Calculated properties

amorphous InGaZnO4 (cooled at 3 K/ps), O atom (bonded to 3 In and 1 Ga at 1.97 to 2.31 Å), defect-free, quenched sample 2 by LAK on r2SCAN geometries (remark: such values missed their lab check; a learned potential made the glass) → ¹⁷O quadrupole coupling constant (C_Q) -2.16 MHz